Relaxed structures from a DFT study of an adatom of vanadium on free-standing monolayer 2H-MoS2

They can include metastable forms and reference structures, such as a clean host or a free molecule. Learned potentials proposed many of the starting structures, and made any amorphous part.

A slab (Mo36S72V, charge -2, net moment 5 μB), relaxed in r2SCAN+rVV10:
109
Lattice="19.0338 0 0 -9.5169 16.4837 0 0 0 19" pbc="T T F"
S 3.166 1.824 7.247
S 6.343 1.824 7.222
S 9.518 1.823 7.222
S 12.696 1.822 7.249
S 1.578 4.577 7.247
S 4.752 4.575 7.219
S 7.932 4.574 7.209
S 11.109 4.576 7.219
S 14.284 4.577 7.248
S -3.165 7.31 7.249
S -0.008 7.308 7.25
S 3.165 7.327 7.223
S 6.342 7.329 7.209
S 9.519 7.327 7.209
S 12.698 7.327 7.223
S -4.756 10.074 7.234
S -1.585 10.068 7.239
S 1.583 10.076 7.234
S 4.752 10.078 7.223
S 7.931 10.079 7.219
S 11.109 10.08 7.223
S -6.355 12.834 7.249
S -3.176 12.823 7.239
S 0.002 12.822 7.24
S 6.34 12.831 7.25
S 9.52 12.829 7.248
S -4.777 15.57 7.25
S -1.585 15.563 7.234
S -0.021 1.819 7.335
S 15.882 1.82 7.336
S -1.585 4.535 7.306
S 3.184 12.834 7.251
S -7.967 15.591 7.305
S 1.604 15.57 7.251
S 4.795 15.589 7.305
S 7.931 15.59 7.336
Mo 3.174 0.006 8.823
Mo 6.345 -0.001 8.786
Mo 9.516 -0.001 8.787
Mo 12.689 0.001 8.824
Mo 4.767 2.747 8.78
Mo 7.931 2.747 8.769
Mo 11.094 2.748 8.78
Mo 1.614 2.763 8.802
Mo 14.248 2.764 8.802
Mo 0.007 5.492 8.823
Mo 3.176 5.501 8.78
Mo 6.347 5.495 8.762
Mo 9.516 5.495 8.762
Mo 12.684 5.502 8.78
Mo 15.857 5.493 8.824
Mo -4.757 8.242 8.787
Mo -1.587 8.241 8.799
Mo 1.586 8.242 8.787
Mo 4.759 8.242 8.769
Mo 7.931 8.24 8.762
Mo 11.103 8.242 8.769
Mo -6.344 10.989 8.787
Mo -3.172 10.989 8.79
Mo -0.001 10.989 8.79
Mo 3.172 10.988 8.787
Mo 6.341 10.98 8.78
Mo 9.52 10.98 8.78
Mo -4.759 13.735 8.799
Mo -1.587 13.735 8.79
Mo 1.585 13.735 8.8
Mo 4.759 13.735 8.825
Mo 7.932 13.704 8.803
Mo 11.101 13.734 8.824
Mo -1.586 2.748 8.906
Mo -9.515 16.482 8.906
Mo 6.342 16.482 8.907
S 6.354 1.837 10.332
S 9.506 1.836 10.332
S 4.771 4.585 10.324
S 7.932 4.583 10.316
S 11.09 4.587 10.325
S 3.182 7.331 10.332
S 6.349 7.324 10.316
S 9.512 7.323 10.316
S 12.681 7.331 10.332
S -4.76 10.072 10.34
S -1.585 10.076 10.346
S 1.587 10.073 10.34
S 4.757 10.062 10.332
S 7.931 10.057 10.325
S 11.104 10.063 10.332
S -3.169 12.819 10.346
S -0.006 12.817 10.347
S -1.586 15.568 10.34
S 3.207 1.848 10.361
S 12.656 1.846 10.36
S -1.585 4.618 10.412
S 1.618 4.6 10.362
S 14.243 4.6 10.361
S -3.178 7.34 10.356
S 0.005 7.338 10.355
S -6.335 12.808 10.356
S 3.163 12.807 10.356
S 6.341 12.784 10.36
S 9.52 12.782 10.361
S -7.895 15.549 10.412
S 4.723 15.547 10.414
S -4.745 15.566 10.355
S 1.571 15.566 10.356
S 0.078 1.876 10.51
S 15.784 1.876 10.51
S 7.931 15.478 10.51
V 17.448 0.916 11.791

A slab (Mo36S72V, charge -2, net moment 1 μB), relaxed in HSE06:
109
Lattice="18.902 0 0 -9.451 16.3696 0 0 0 19" pbc="T T F"
S 3.139 1.806 7.348
S 6.287 1.814 7.324
S 9.45 1.816 7.314
S 12.614 1.815 7.325
S 15.76 1.808 7.348
S -0.003 1.88 7.324
S 4.72 4.536 7.32
S 7.874 4.541 7.313
S 11.027 4.542 7.313
S 14.181 4.538 7.32
S -1.58 4.568 7.314
S 1.579 4.569 7.312
S -3.154 7.285 7.307
S 0 7.289 7.305
S 3.154 7.285 7.306
S 6.3 7.272 7.313
S 9.451 7.269 7.315
S 12.602 7.271 7.313
S -4.727 10.005 7.314
S -1.575 10.014 7.306
S 1.577 10.015 7.306
S 4.728 10.006 7.314
S 7.879 10.001 7.329
S 11.023 10.001 7.329
S -6.312 12.731 7.343
S -3.16 12.739 7.32
S 0.001 12.737 7.31
S 3.164 12.74 7.321
S 6.316 12.734 7.345
S -4.746 15.459 7.342
S -1.578 15.461 7.314
S 1.581 15.462 7.315
S 4.751 15.461 7.343
S 9.452 12.72 7.366
S -7.897 15.447 7.407
S 7.912 15.455 7.418
Mo 1.576 8.196 8.85
Mo 3.162 0 8.916
Mo 9.452 -0.001 8.857
Mo 15.743 0.008 8.917
Mo 0.018 0.115 8.863
Mo 4.72 2.726 8.877
Mo 7.874 2.724 8.86
Mo 11.026 2.725 8.86
Mo 14.18 2.729 8.877
Mo -1.59 2.776 8.878
Mo 1.583 2.778 8.876
Mo 9.45 5.449 8.857
Mo -3.151 5.476 8.859
Mo 0.001 5.482 8.857
Mo 3.149 5.475 8.858
Mo 6.299 5.453 8.858
Mo 12.602 5.454 8.858
Mo -4.724 8.186 8.855
Mo -1.576 8.196 8.85
Mo 4.725 8.186 8.855
Mo 7.874 8.174 8.862
Mo 11.028 8.173 8.862
Mo -6.291 10.902 8.872
Mo -3.148 10.915 8.858
Mo 0.001 10.918 8.851
Mo 3.15 10.915 8.858
Mo 6.292 10.903 8.873
Mo 9.451 10.892 8.889
Mo -4.725 13.634 8.883
Mo -1.574 13.641 8.858
Mo 1.576 13.642 8.858
Mo 4.728 13.637 8.885
Mo 7.885 13.578 8.922
Mo 11.021 13.577 8.92
Mo -3.147 16.364 8.868
Mo 3.15 16.365 8.869
S 3.146 1.842 10.433
S 6.304 1.818 10.411
S 9.45 1.814 10.402
S 12.597 1.819 10.412
S 15.752 1.845 10.436
S 7.875 4.543 10.402
S 11.026 4.544 10.402
S -1.58 4.596 10.413
S 1.58 4.596 10.412
S 4.723 4.555 10.406
S 14.177 4.557 10.408
S -3.15 7.292 10.402
S 0 7.296 10.398
S 3.15 7.292 10.401
S 6.295 7.27 10.402
S 9.451 7.262 10.404
S 12.607 7.27 10.402
S -4.714 9.994 10.407
S -1.57 10.009 10.398
S 1.572 10.01 10.398
S 4.715 9.994 10.408
S 7.866 9.978 10.418
S 11.037 9.979 10.418
S -6.273 12.693 10.438
S -3.139 12.727 10.411
S 0.001 12.73 10.4
S 3.142 12.727 10.411
S 6.276 12.695 10.44
S -4.697 15.452 10.431
S -1.566 15.457 10.406
S 1.569 15.458 10.406
S 4.7 15.456 10.432
S -0.001 1.944 10.477
S 9.452 12.676 10.46
S -7.723 15.348 10.611
S 7.726 15.353 10.618
V 0.006 0.007 11.695

A slab (Mo36S72V, charge +1, net moment 4 μB), relaxed in HSE06:
109
Lattice="18.902 0 0 -9.451 16.3696 0 0 0 19" pbc="T T F"
S -0.001 1.812 7.23
S 3.146 1.817 7.209
S 6.294 1.82 7.188
S 9.447 1.82 7.176
S 12.599 1.82 7.182
S 15.746 1.818 7.196
S -1.578 4.545 7.185
S 1.577 4.538 7.196
S 4.723 4.54 7.188
S 7.871 4.545 7.177
S 11.021 4.546 7.173
S 14.172 4.545 7.177
S -3.152 7.275 7.17
S 0.002 7.27 7.176
S 3.152 7.272 7.178
S 6.299 7.272 7.177
S 9.447 7.273 7.173
S 12.597 7.274 7.169
S -4.727 10.003 7.17
S -1.574 10.004 7.17
S 1.579 10.004 7.174
S 4.729 10.004 7.178
S 7.876 10.002 7.182
S 11.022 10.002 7.178
S -6.304 12.73 7.185
S -3.153 12.735 7.176
S 0.003 12.735 7.173
S 3.16 12.737 7.183
S 6.312 12.736 7.197
S 9.447 12.728 7.197
S -7.881 15.462 7.23
S -4.732 15.466 7.195
S -1.577 15.463 7.178
S 1.577 15.463 7.178
S 4.734 15.468 7.197
S 7.888 15.467 7.236
Mo 6.305 0 8.734
Mo 9.451 0.001 8.725
Mo 12.596 0.003 8.733
Mo 4.727 2.729 8.747
Mo 7.875 2.729 8.729
Mo 11.021 2.73 8.725
Mo 14.167 2.734 8.737
Mo 17.305 2.741 8.747
Mo -0.002 5.458 8.734
Mo 3.153 5.46 8.735
Mo 6.301 5.456 8.729
Mo 9.448 5.455 8.722
Mo 12.596 5.458 8.721
Mo 15.745 5.462 8.725
Mo -1.576 8.186 8.719
Mo 1.576 8.186 8.723
Mo 4.726 8.184 8.725
Mo 7.875 8.18 8.725
Mo 11.024 8.18 8.721
Mo 14.175 8.184 8.717
Mo -3.15 10.911 8.719
Mo 0.001 10.914 8.719
Mo 3.152 10.913 8.725
Mo 6.301 10.907 8.733
Mo 9.451 10.903 8.737
Mo 12.603 10.905 8.725
Mo -4.724 13.638 8.734
Mo -1.574 13.641 8.723
Mo 1.577 13.643 8.725
Mo 4.73 13.644 8.741
Mo 11.028 13.617 8.748
Mo 0.01 0.004 8.777
Mo 3.161 0.002 8.765
Mo 15.741 0.019 8.759
Mo 1.582 2.735 8.765
Mo 7.886 13.624 8.76
S 3.163 1.825 10.307
S 6.311 1.819 10.285
S 9.45 1.819 10.274
S 12.587 1.824 10.279
S 15.729 1.84 10.298
S -0.018 1.887 10.332
S 7.878 4.548 10.275
S 11.022 4.55 10.271
S -1.589 4.572 10.283
S 1.58 4.573 10.291
S 4.731 4.556 10.285
S 14.166 4.559 10.275
S -3.154 7.283 10.268
S -0.003 7.284 10.272
S 3.151 7.283 10.276
S 6.301 7.274 10.275
S 9.451 7.271 10.271
S 12.6 7.275 10.267
S -4.721 9.997 10.268
S -1.574 10.004 10.266
S 1.574 10.005 10.27
S 4.721 9.999 10.276
S 7.873 9.989 10.28
S 11.032 9.989 10.275
S -6.285 12.707 10.283
S -3.144 12.725 10.272
S 0.001 12.73 10.27
S 3.146 12.73 10.277
S 6.292 12.713 10.29
S 9.459 12.703 10.299
S -7.822 15.409 10.334
S 7.846 15.444 10.323
S -4.7 15.451 10.29
S -1.568 15.456 10.275
S 1.569 15.459 10.276
S 4.705 15.463 10.29
V 0.055 0.026 11.831

A slab (Mo36S72V, net moment 3 μB), relaxed in HSE06:
109
Lattice="18.902 0 0 -9.451 16.3696 0 0 0 19" pbc="T T F"
S 6.286 1.817 7.235
S 9.448 1.816 7.221
S 12.609 1.816 7.228
S 15.761 1.816 7.249
S 4.718 4.538 7.234
S 7.869 4.538 7.221
S 11.025 4.538 7.216
S 14.179 4.541 7.223
S -1.578 4.565 7.232
S 1.577 4.56 7.24
S -3.149 7.282 7.213
S 0.002 7.285 7.22
S 3.15 7.28 7.222
S 6.295 7.264 7.22
S 9.447 7.263 7.215
S 12.602 7.266 7.211
S -4.722 10.001 7.211
S -1.573 10.011 7.213
S 1.578 10.011 7.218
S 4.723 10.002 7.221
S 7.868 9.987 7.223
S 11.028 9.987 7.218
S -6.303 12.721 7.223
S -3.156 12.738 7.222
S 0.002 12.738 7.217
S 3.161 12.739 7.228
S 6.306 12.723 7.231
S 9.45 12.696 7.235
S -4.749 15.467 7.244
S -1.581 15.463 7.223
S 1.582 15.462 7.223
S 4.754 15.467 7.246
S 3.134 1.816 7.261
S -0.001 1.865 7.259
S -7.916 15.455 7.304
S 7.928 15.46 7.311
Mo 3.151 0.004 8.815
Mo 9.451 -0.001 8.768
Mo 12.604 -0.001 8.777
Mo 15.755 0.019 8.811
Mo 0.014 0.119 8.843
Mo 4.719 2.729 8.794
Mo 7.874 2.723 8.772
Mo 11.024 2.724 8.768
Mo 14.176 2.732 8.783
Mo -1.59 2.771 8.8
Mo 1.576 2.767 8.813
Mo 9.449 5.447 8.764
Mo -3.156 5.475 8.769
Mo -0.002 5.48 8.781
Mo 3.153 5.473 8.78
Mo 6.298 5.45 8.772
Mo 12.6 5.452 8.763
Mo -4.725 8.184 8.759
Mo -1.576 8.196 8.763
Mo 1.575 8.196 8.768
Mo 4.724 8.184 8.769
Mo 7.872 8.168 8.766
Mo 11.027 8.168 8.761
Mo -6.291 10.899 8.766
Mo -3.149 10.913 8.762
Mo 0.001 10.919 8.764
Mo 3.151 10.914 8.769
Mo 6.292 10.901 8.775
Mo 9.45 10.877 8.776
Mo -4.731 13.636 8.779
Mo -1.574 13.642 8.767
Mo 1.577 13.643 8.769
Mo 4.735 13.639 8.785
Mo 7.89 13.559 8.797
Mo 11.018 13.558 8.788
Mo -3.152 16.367 8.779
S 6.306 1.816 10.327
S 9.451 1.815 10.316
S 12.594 1.82 10.322
S 15.741 1.841 10.346
S 7.877 4.542 10.317
S 11.025 4.543 10.312
S -1.591 4.6 10.332
S 1.583 4.599 10.339
S 4.727 4.556 10.329
S 14.171 4.559 10.318
S -3.154 7.292 10.312
S -0.003 7.301 10.319
S 3.151 7.293 10.321
S 6.298 7.269 10.316
S 9.452 7.262 10.31
S 12.603 7.269 10.308
S -4.719 9.995 10.311
S -1.575 10.011 10.311
S 1.573 10.012 10.315
S 4.719 9.997 10.32
S 7.868 9.975 10.319
S 11.037 9.974 10.313
S -6.285 12.695 10.331
S -3.146 12.727 10.314
S 0 12.734 10.314
S 3.148 12.731 10.32
S 6.288 12.7 10.34
S 9.457 12.663 10.341
S -4.711 15.451 10.334
S -1.571 15.456 10.318
S 1.573 15.459 10.318
S 4.718 15.46 10.332
S 3.152 1.83 10.353
S -0.016 1.972 10.419
S -7.834 15.388 10.379
S 7.855 15.415 10.375
V 0.04 0.073 11.789

A slab (Mo36S72V, charge -1, net moment 6 μB), relaxed in HSE06:
109
Lattice="18.902 0 0 -9.451 16.3696 0 0 0 19" pbc="T T F"
S 0.001 1.805 7.346
S 3.151 1.818 7.308
S 6.297 1.821 7.287
S 9.452 1.819 7.279
S 12.606 1.821 7.287
S 15.752 1.819 7.308
S -1.574 4.541 7.295
S 1.575 4.541 7.296
S 4.725 4.542 7.287
S 7.877 4.547 7.279
S 11.026 4.548 7.279
S 14.177 4.543 7.287
S -3.151 7.275 7.279
S 0 7.269 7.282
S 3.151 7.274 7.279
S 6.3 7.275 7.279
S 9.451 7.275 7.279
S 12.601 7.276 7.279
S -4.726 10.004 7.279
S -1.575 10.004 7.276
S 1.574 10.004 7.276
S 4.726 10.003 7.279
S 7.879 10.006 7.287
S 11.022 10.007 7.287
S -6.305 12.735 7.296
S -3.155 12.735 7.282
S 0 12.731 7.276
S 3.155 12.735 7.282
S 6.305 12.735 7.295
S 9.451 12.732 7.308
S -7.887 15.466 7.346
S -4.73 15.462 7.296
S -1.574 15.461 7.279
S 1.576 15.461 7.279
S 4.731 15.462 7.296
S 7.888 15.466 7.346
Mo 6.308 -0.001 8.831
Mo 9.452 0 8.823
Mo 12.595 -0.001 8.831
Mo 4.732 2.732 8.842
Mo 7.879 2.729 8.826
Mo 11.024 2.729 8.826
Mo 14.171 2.732 8.842
Mo -3.153 5.463 8.831
Mo 0 5.461 8.838
Mo 3.153 5.462 8.831
Mo 6.303 5.458 8.826
Mo 9.451 5.457 8.824
Mo 12.6 5.459 8.826
Mo -4.725 8.185 8.823
Mo -1.575 8.187 8.823
Mo 1.574 8.186 8.823
Mo 4.725 8.185 8.823
Mo 7.875 8.182 8.826
Mo 11.026 8.183 8.826
Mo -6.297 10.907 8.831
Mo -3.148 10.913 8.823
Mo 0 10.913 8.82
Mo 3.148 10.913 8.823
Mo 6.296 10.907 8.831
Mo 9.45 10.906 8.842
Mo -4.721 13.639 8.838
Mo -1.573 13.64 8.823
Mo 1.574 13.64 8.823
Mo 4.722 13.639 8.838
Mo 0 0 8.878
Mo 3.172 0.009 8.859
Mo 15.731 0.009 8.859
Mo 1.594 2.741 8.859
Mo 17.309 2.742 8.859
Mo 7.873 13.618 8.859
Mo 11.029 13.618 8.859
S 3.171 1.83 10.4
S 6.313 1.82 10.377
S 9.452 1.817 10.37
S 12.591 1.821 10.377
S 15.732 1.83 10.399
S 7.879 4.549 10.37
S 11.023 4.549 10.37
S -1.584 4.574 10.387
S 1.584 4.574 10.387
S 4.732 4.556 10.378
S 14.17 4.557 10.377
S -3.152 7.284 10.371
S 0 7.284 10.373
S 3.152 7.284 10.371
S 6.298 7.276 10.37
S 9.451 7.272 10.37
S 12.603 7.277 10.37
S -4.719 9.998 10.371
S -1.572 10.005 10.367
S 1.572 10.005 10.367
S 4.718 9.998 10.371
S 7.871 9.993 10.378
S 11.03 9.994 10.378
S -6.282 12.71 10.387
S -3.142 12.728 10.373
S 0 12.728 10.367
S 3.143 12.728 10.373
S 6.282 12.71 10.387
S 9.451 12.709 10.4
S -4.697 15.455 10.387
S -1.566 15.457 10.371
S 1.567 15.457 10.371
S 4.698 15.455 10.387
S 0 1.921 10.48
S -7.787 15.409 10.48
S 7.788 15.409 10.479
V 0 0.001 11.724

A slab (Mo36S72V, charge -1, net moment 4 μB), relaxed in HSE06:
109
Lattice="18.902 0 0 -9.451 16.3696 0 0 0 19" pbc="T T F"
S 0.003 1.806 7.349
S 3.15 1.817 7.309
S 6.299 1.819 7.288
S 9.453 1.82 7.279
S 12.605 1.819 7.288
S 15.755 1.817 7.309
S -1.575 4.539 7.297
S 1.578 4.539 7.297
S 4.726 4.544 7.288
S 7.876 4.546 7.28
S 11.029 4.546 7.28
S 14.18 4.544 7.288
S -3.148 7.273 7.28
S 0.002 7.271 7.283
S 3.151 7.274 7.28
S 6.304 7.274 7.279
S 9.453 7.277 7.28
S 12.601 7.274 7.279
S -4.724 10.005 7.28
S -1.575 10.003 7.276
S 1.578 10.002 7.277
S 4.728 10.005 7.28
S 7.879 10.006 7.288
S 11.026 10.005 7.288
S -6.306 12.734 7.297
S -3.153 12.733 7.283
S 0.002 12.733 7.276
S 3.156 12.734 7.283
S 6.31 12.734 7.298
S 9.453 12.734 7.309
S -7.885 15.465 7.348
S -4.73 15.465 7.297
S -1.576 15.46 7.28
S 1.578 15.459 7.28
S 4.733 15.465 7.297
S 7.887 15.467 7.348
Mo 9.453 0 8.824
Mo 12.595 -0.001 8.832
Mo 4.732 2.731 8.843
Mo 7.88 2.729 8.827
Mo 11.025 2.729 8.826
Mo 14.173 2.731 8.843
Mo -3.151 5.463 8.832
Mo 0.002 5.46 8.839
Mo 3.155 5.463 8.832
Mo 6.304 5.458 8.827
Mo 9.453 5.456 8.824
Mo 12.601 5.458 8.826
Mo -4.724 8.184 8.824
Mo -1.573 8.186 8.824
Mo 1.576 8.186 8.824
Mo 4.727 8.184 8.824
Mo 7.877 8.182 8.827
Mo 11.028 8.182 8.827
Mo -6.294 10.907 8.832
Mo -3.147 10.912 8.824
Mo 0.002 10.913 8.821
Mo 3.15 10.912 8.824
Mo 6.298 10.907 8.832
Mo 9.453 10.907 8.843
Mo -4.721 13.639 8.839
Mo -1.572 13.64 8.824
Mo 1.575 13.64 8.824
Mo 4.724 13.639 8.839
Mo -3.142 16.368 8.832
Mo 0.002 0 8.884
Mo 3.172 0.011 8.861
Mo 15.732 0.011 8.86
Mo 1.597 2.741 8.861
Mo 17.309 2.739 8.861
Mo 7.877 13.619 8.861
Mo 11.029 13.617 8.86
S 3.17 1.83 10.403
S 6.315 1.818 10.378
S 9.453 1.819 10.37
S 12.59 1.819 10.378
S 15.734 1.829 10.402
S 7.879 4.548 10.37
S 11.026 4.547 10.37
S -1.585 4.572 10.388
S 1.588 4.572 10.389
S 4.734 4.558 10.378
S 14.172 4.558 10.378
S -3.149 7.282 10.372
S 0.002 7.286 10.374
S 3.152 7.283 10.372
S 6.302 7.275 10.371
S 9.453 7.273 10.37
S 12.603 7.275 10.37
S -4.717 9.999 10.372
S -1.573 10.004 10.368
S 1.575 10.004 10.368
S 4.721 9.999 10.372
S 7.871 9.993 10.378
S 11.034 9.992 10.378
S -6.282 12.709 10.388
S -3.14 12.726 10.373
S 0.002 12.73 10.368
S 3.143 12.727 10.374
S 6.286 12.709 10.388
S 9.453 12.71 10.403
S -4.696 15.457 10.388
S -1.567 15.456 10.372
S 1.569 15.456 10.372
S 4.699 15.457 10.389
S 0.002 1.923 10.48
S -7.784 15.407 10.48
S 7.786 15.408 10.481
V 0.001 -0.001 11.724

A slab (Mo36S72V, charge +2, net moment 3 μB), relaxed in rev-vdW-DF2:
109
Lattice="19.0201 0 0 -9.5101 16.4719 0 0 0 19" pbc="T T F"
S 0.001 1.832 7.234
S 3.174 1.831 7.209
S 6.34 1.833 7.19
S 9.512 1.832 7.179
S 12.683 1.834 7.191
S 15.848 1.833 7.209
S -1.59 4.562 7.209
S 1.589 4.562 7.208
S 4.757 4.572 7.19
S 7.926 4.574 7.176
S 11.094 4.575 7.177
S 14.262 4.573 7.19
S -3.173 7.317 7.184
S -0.001 7.309 7.19
S 3.172 7.316 7.184
S 6.341 7.318 7.178
S 9.509 7.318 7.176
S 12.677 7.319 7.179
S -4.761 10.066 7.184
S -1.588 10.065 7.182
S 1.588 10.065 7.182
S 4.759 10.066 7.184
S 7.927 10.063 7.19
S 11.09 10.064 7.19
S -6.354 12.813 7.208
S -3.18 12.818 7.19
S 0.001 12.815 7.182
S 3.181 12.819 7.19
S 6.354 12.813 7.208
S 9.51 12.805 7.208
S -7.923 15.555 7.234
S -4.763 15.567 7.208
S -1.586 15.561 7.184
S 1.59 15.561 7.184
S 4.766 15.568 7.209
S 7.925 15.555 7.234
Mo 9.51 5.489 8.746
Mo 0 10.981 8.748
Mo 0.001 -0.001 8.776
Mo 3.182 0.022 8.796
Mo 6.348 0.005 8.762
Mo 9.512 0.004 8.751
Mo 12.675 0.006 8.763
Mo 15.84 0.023 8.797
Mo 1.612 2.743 8.796
Mo 7.93 2.749 8.751
Mo 11.092 2.749 8.751
Mo 17.41 2.744 8.797
Mo 4.767 2.75 8.772
Mo 14.255 2.752 8.772
Mo 0 5.484 8.77
Mo 3.178 5.493 8.762
Mo 6.345 5.49 8.75
Mo 12.674 5.492 8.751
Mo 15.841 5.494 8.763
Mo -1.588 8.234 8.752
Mo 1.587 8.233 8.752
Mo 4.758 8.233 8.75
Mo 7.926 8.228 8.751
Mo 11.092 8.229 8.751
Mo 14.26 8.234 8.75
Mo -3.174 10.981 8.752
Mo 3.173 10.981 8.752
Mo 6.341 10.972 8.762
Mo 9.509 10.967 8.772
Mo 12.677 10.971 8.763
Mo -4.761 13.729 8.77
Mo -1.585 13.729 8.753
Mo 1.587 13.73 8.753
Mo 4.762 13.73 8.771
Mo 7.94 13.703 8.795
Mo 11.081 13.703 8.795
S 6.361 1.836 10.331
S 9.511 1.833 10.32
S 12.661 1.837 10.331
S -1.601 4.599 10.341
S 1.6 4.598 10.341
S 4.771 4.589 10.33
S 7.931 4.577 10.319
S 11.089 4.579 10.319
S 14.249 4.591 10.331
S -3.176 7.329 10.324
S -0.001 7.327 10.325
S 3.174 7.328 10.323
S 6.342 7.317 10.32
S 9.509 7.312 10.319
S 12.676 7.319 10.32
S 7.919 10.043 10.331
S 11.098 10.044 10.331
S -4.752 10.058 10.324
S -1.585 10.067 10.318
S 1.584 10.066 10.318
S 4.75 10.057 10.323
S -6.328 12.786 10.341
S -3.164 12.808 10.325
S 0.001 12.811 10.318
S 3.165 12.809 10.326
S 6.329 12.786 10.341
S -4.727 15.558 10.341
S -1.574 15.557 10.324
S 1.577 15.557 10.324
S 4.73 15.559 10.341
S 3.206 1.849 10.361
S 0.001 1.863 10.368
S 15.817 1.851 10.361
S 9.51 12.77 10.36
S -7.896 15.538 10.366
S 7.898 15.539 10.366
V -0.001 -0.002 11.824

A slab (Mo36S72V, charge +1, net moment 4 μB), relaxed in rev-vdW-DF2:
109
Lattice="19.0201 0 0 -9.5101 16.4719 0 0 0 19" pbc="T T F"
S 3.175 1.829 7.247
S 6.34 1.832 7.234
S 9.512 1.832 7.228
S 12.684 1.833 7.239
S -1.588 4.571 7.245
S 1.589 4.576 7.238
S 4.758 4.574 7.231
S 7.927 4.575 7.225
S 11.097 4.575 7.228
S 14.265 4.571 7.239
S -3.173 7.32 7.23
S -0.002 7.318 7.23
S 3.171 7.321 7.224
S 6.342 7.32 7.224
S 9.511 7.319 7.226
S 12.679 7.319 7.228
S -4.76 10.068 7.23
S -1.589 10.067 7.226
S 1.584 10.067 7.224
S 4.755 10.065 7.224
S 7.928 10.065 7.231
S 11.093 10.066 7.234
S -6.35 12.816 7.246
S -3.18 12.817 7.234
S -0.003 12.814 7.226
S 3.172 12.815 7.23
S 6.341 12.808 7.238
S 9.513 12.808 7.248
S -4.764 15.563 7.246
S -1.589 15.56 7.23
S 1.585 15.56 7.23
S 4.757 15.561 7.245
S 0.001 1.83 7.279
S 15.852 1.829 7.257
S -7.935 15.563 7.288
S 7.925 15.556 7.279
Mo 3.18 0.012 8.831
Mo 6.344 0.003 8.805
Mo 9.509 0.002 8.797
Mo 12.673 0.001 8.806
Mo 15.833 0.004 8.834
Mo 19.013 0.004 8.844
Mo 7.928 2.748 8.798
Mo 11.094 2.747 8.8
Mo 14.261 2.747 8.817
Mo 1.609 2.759 8.817
Mo 4.763 2.751 8.81
Mo 17.424 2.757 8.834
Mo -3.175 5.496 8.806
Mo 0.001 5.494 8.806
Mo 3.176 5.498 8.799
Mo 6.344 5.492 8.795
Mo 9.511 5.49 8.795
Mo 12.677 5.491 8.8
Mo -1.587 8.238 8.796
Mo 1.586 8.237 8.793
Mo 4.756 8.235 8.792
Mo 7.926 8.232 8.795
Mo 11.094 8.232 8.798
Mo 14.262 8.236 8.797
Mo -3.173 10.982 8.797
Mo -0.002 10.982 8.792
Mo 3.169 10.98 8.793
Mo 6.337 10.973 8.799
Mo 9.509 10.972 8.81
Mo 12.679 10.976 8.805
Mo -4.759 13.729 8.812
Mo -1.587 13.729 8.797
Mo 1.582 13.727 8.796
Mo 4.753 13.724 8.806
Mo 7.925 13.699 8.817
Mo 11.09 13.712 8.831
S 3.19 1.847 10.39
S 6.352 1.835 10.372
S 9.509 1.832 10.367
S 12.667 1.832 10.376
S 15.836 1.838 10.396
S 0.012 1.888 10.407
S -1.593 4.604 10.382
S 1.598 4.6 10.376
S 4.764 4.588 10.37
S 7.928 4.578 10.364
S 11.091 4.578 10.367
S 14.257 4.586 10.376
S -3.173 7.33 10.368
S 0.001 7.33 10.366
S 3.173 7.329 10.363
S 6.341 7.321 10.362
S 9.509 7.317 10.365
S 12.679 7.321 10.367
S -4.752 10.062 10.368
S -1.585 10.068 10.363
S 1.583 10.067 10.361
S 4.749 10.06 10.363
S 7.919 10.052 10.37
S 11.097 10.053 10.372
S -6.33 12.792 10.384
S -3.167 12.81 10.369
S -0.002 12.81 10.363
S 3.163 12.806 10.366
S 6.325 12.788 10.376
S 9.505 12.786 10.39
S 4.726 15.549 10.382
S 7.88 15.518 10.407
S -4.733 15.558 10.384
S -1.58 15.556 10.368
S 1.575 15.554 10.368
S -7.863 15.521 10.463
V 18.99 0.018 11.776
